Within r²SCAN+rVV10, Ti3AsTe3 (#176) is found to have a Ti 3d PDOS at E_F (states/eV/Ti atom) of 0.82, an As 4s PDOS at E_F (states/eV/As atom) of 0.001, an As 4p PDOS at E_F (states/eV/As atom) of 0.054, a Te 5s PDOS at E_F (states/eV/Te atom) of 0.003 and a Te 5p PDOS at E_F (states/eV/Te atom) of 0.071.
Within r2SCAN, Ca3Pd2P3 (#63) is found to have a Ca 3d PDOS at E_F (states/eV/Ca atom) of 0.17, a Pd 4d PDOS at E_F (states/eV/Pd atom) of 0.28 and a P 3p PDOS at E_F (states/eV/P atom) of 0.40.